Formula  Method  Remark  ΔE_ads at the bottom of the step, from the free atom (negative for exothermic adsorption) [eV]
lone copper adatom at a B step on Cu(111) whose edge has zinc in every second site  r2SCAN+rVV10  this method missed its lab check on metal adatoms; the added element's arrangement is assumed  -3.827